Simulation summary

When Ru2Co3Si5 (space group P4/mmm) is calculated with DFT-PBEsol, the lattice constant a is 2.865 Å and the lattice constant c is 13.65 Å.
When a substitutional manganese impurity at the vanadium site (Mn<sub>V</sub>) in VCoNiSi<sub>3</sub> (space group R3m, #160) (1 out of 4) is calculated with DFT-PBEsol, the lattice constant a is 3.774 Å, the lattice constant c is 18.82 Å, the mean distance from the doped site to its 4 nearest neighbours is 2.364 Å and the change in volume per atom is 0.052 %.
When zincblende AlP is calculated with DFT-PBE, the lattice constant a is 5.511 Å, the density is 2.299 g/cm³, the mean distance to the nearest neighbour is 2.387 Å and the mean distance from P to its 4 nearest neighbours is 2.387 Å. When it is measured, a = 5.463 Å (zincblende, 300 K) and the density is 2.4 g/cm³ (cubic, 300 K).
When a thin film exposing the (101) face of CaCo<sub>2</sub>As<sub>2</sub> (thickness ≈ 11 Å, indices referred to the ordered cell) is calculated with DFT-PBEsol, the lattice constant a is 3.953 Å, the lattice constant b is 10.84 Å, the mean distance to the nearest neighbour is 2.384 Å and the height between the outermost atoms is 10.19 Å.
When In3GaAl2N6 (space group Cm) is calculated with DFT-r2SCAN, the lattice constant a is 17.48 Å, the lattice constant b is 3.312 Å, the lattice constant c is 5.387 Å, the density is 5.881 g/cm³, the mean distance to the nearest neighbour is 1.959 Å and the β of the conventional cell is 90.14 °.
When PbSnTe<sub>2</sub> (space group Cmmm, #65) (biaxially strained by -1% in the (110) plane ({100} in cubic notation)) is calculated with DFT-PBEsol, the lattice constant a is 6.307 Å, the lattice constant b is 6.374 Å and the lattice constant c is 6.310 Å.
We ran DFT-PBEsol on a substitutional bismuth impurity at the silicon site (Bi<sub>Si</sub>) (site 2 of 3) in Ge<sub>7</sub>Si<sub>3</sub> (space group Cm, #8) (1 out of 9) and found that its lattice constant a is 6.974 Å, its lattice constant b is 4.014 Å, its lattice constant c is 16.39 Å, its mean distance from the doped site to its 4 nearest neighbours is 2.706 Å and its change in volume per atom is 3.121 %.
We ran DFT-PBE on a substitutional aluminum impurity at the silicon site (Al<sub>Si</sub>) (site 3 of 3) in SnSi<sub>5</sub>Ge<sub>6</sub> (space group P-4m2, #115) (Al doping level: 20%) and found that its lattice constant a is 4.001 Å, its lattice constant c is 17.62 Å, its mean distance from the doped site to its 4 nearest neighbours is 2.523 Å and its change in volume per atom is 1.808 %.